Formula & Symmetry & Functional & Shear modulus [GPa] & E-modulus [GPa] & Negative ratio of transverse to axial strain & Density ρ [g/cm3] & Modulus of hydrostatic compression [GPa] & A$_U$ & lab value \\
\hline
Pb6LaO7Cl & C2/m & r2SCAN+rVV10 & 14.0 & 36.4 & 0.30 & 8.27 & 27.1 & 1.2 & - \\
Cu$_3$Te$_4$ & C2/m & r2SCAN+rVV10 & 15.7 & 40.2 & 0.28 & 7.01 & 25.8 & 1.6 & - \\
DyNi₄P₂ & P4₂/mnm, No. 136 & r2SCAN & 85.2 & 221 & 0.30 & 8.59 & 184 & 0.21 & - \\
Cs$_2$GeF$_6$ (cesium hexafluorogermanate) & Fm-3m & r2SCAN & 6.9 & 18.4 & 0.34 & 4.15 & 18.6 & 0.02 & density = 4.1 g/cm³ (298 K) \\
Mg$_2$Sn$_3$O$_8$ & C2/m & r2SCAN & 55.2 & 145 & 0.31 & 5.47 & 123 & 2.1 & - \\
BaBe$_{13}$ & Fm-3c & r2SCAN & 99.2 & 217 & 0.09 & 2.82 & 89.0 & 0.00 & - \\
Pt$_5$AuZn$_4$ & P4/mmm & r2SCAN & 59.3 & 162 & 0.36 & 16.3 & 198 & 1.0 & - \\
Ba$_3$Al$_{11}$ & Immm & r2SCAN & 32.6 & 80.1 & 0.23 & 3.56 & 49.2 & 0.34 & - \\